First-principles data

* UAl3 (Pm-3m), +2.25% uniaxial strain along [001]: LDA (remark: not the ground state) DOS within ~0.2 eV of EF 1.565 states/eV per atom, spin polarisation in the vicinity of the Fermi level 34.02 %, max. atomic spin moment ms 1.668 Bohr magnetons, strain energy 4.101 meV per atom, stress along the uniaxial loading direction (positive for tension) 3.268 GPa
* MgGaInO4 (R3m): revTPSS electron effective mass 0.23 m0
* 1T-platinum(IV) selenide, +3.38% shear, axes [1-100] and [11-20]: r²SCAN-L DOS within ~0.2 eV of EF 0.167 states/eV per atom, average vF 3.321 10⁵ m/s
* C6H4S4 (P2_1/c): optB88-vdW theoretical direct gap Eg,dir 1.282 eV
* Co3CuAg4 (P3m1): MS-B86bl theoretical bandgap 0.00 eV
* PtTiSr2O6 (I4/m): N12-SX theoretical bandgap 2.72 eV
* ordered In0.25Sc0.125Al0.625N (Cm): r²SCAN volume per atom 12.1 Å³/atom
* ordered CsCaAs0.25P0.25Sb0.5 (Aem2): B3LYP (remark: doubtful: it includes the strain energy of another functional's geometry) configurational energy (I4mm ordering taken as zero) -8.292 meV per atom
* Mn2Pd4InSb (R-3m): HSE06 magnetic moment per atom 1.15 Bohr magnetons per atom
* CdNi4Y (F-43m), +1% isotropic strain within the (001) plane: WC DOS within ~0.2 eV of EF 0.773 states/eV per atom
* Zn3Pt12Cr (P4/mmm), -1% isotropic strain within the (001) plane: PBEsol+DMFT largest paramagnetic-state d-shell local moment at long times 3.365 Bohr magnetons, largest instantaneous d-shell magnetic moment 3.653 Bohr magnetons
* ordered In0.6Ga0.4As0.4Sb0.6 (R3m): r²SCAN E_f -0.21 eV/atom
* VSn3N (C2/m): PET-OMAD-S (machine-learned potential) compression modulus 66 GPa
* Al4Ru2Ni4Co (P3m1), +1.5% shear, axes [11-20] and [1-100]: HSE06 DOS within ~0.4 eV of EF 0.278 states/eV per atom, spin polarisation in the vicinity of the Fermi level -3.86 %, max. atomic spin moment ms 1.598 Bohr magnetons
* In3AuZr4 (P4/mmm): r²SCAN+SOC volume per atom 21.3 Å³/atom
* Au12Pb3Sb (Fmm2): SevenNet-l3i5 (machine-learned potential) E_f -0.02 eV/atom
* SnCo7 (Fm-3m): LAK (remark: doubtful: it includes the strain energy of another functional's geometry) E_f 0.15 eV/atom
* FeMnNbZr (F-43m): PET-OMat-S (machine-learned potential) lowest q = 0 optical phonon frequency ν_opt (minus sign if imaginary) 203.2 cm-1
* VBi2AsO8 (I-4), in the unit cell of Y2VAsO8: HSE06 theoretical direct gap Eg,dir 3.369 eV, median photon energy hν for optical transitions 7.852 eV
* Co3PtNi2 (P3m1): PBEsol magnetic moment per atom 1.10 Bohr magnetons per atom
* Ni2VTe6 (C2/m): BEEF-vdW DOS within ~0.2 eV of EF 0.551 states/eV per atom, spin polarisation in the vicinity of the Fermi level 28.35 %, max. atomic spin moment ms 1.724 Bohr magnetons
* PbTaC2 (P3m1): r²SCAN+rVV10 E_f 0.80 eV/atom
* VWMoMn (P42/mmc), +0.5% uniaxial strain along [001]: r²SCAN theoretical bandgap 0.00 eV
* Pd4Ni2Ge3 (Amm2): r²SCAN theoretical bandgap 0.00 eV